Calculated properties

Compound & Symmetry & System & Functional & Remark & Result \\
\hline
Y3NiAl3Ge2 & P31m & Ga substituting for Ge, 1 in 6 & DFT-r2SCAN & - & mean density of states in a window of roughly ±0.4 eV centred on EF 0.415 states/eV per atom \\
Ni6In2C & Fm-3m & (1 1 1) surface plane, 13.0 Å film & DFT-r2SCAN & - & E_vac − EF 4.81 eV \\
Fe2Pd3Au & P4/mmm & (1 1 0) surface plane, 3.9 Å film & DFT-PBEsol & - & mean density of states in a window of roughly ±0.2 eV centred on EF 0.918 states/eV per atom; spin polarisation of the electronic states near the Fermi level -63.80 %; highest spin magnetic moment among all atomic sites 3.164 Bohr magnetons \\
Zr2Ti3N5 & Immm & (010) surface, 4.4 Å film & r²SCAN+SOC & doubtful: it includes the strain energy of another functional's geometry & surface energy per unit area 1.49 J/m² \\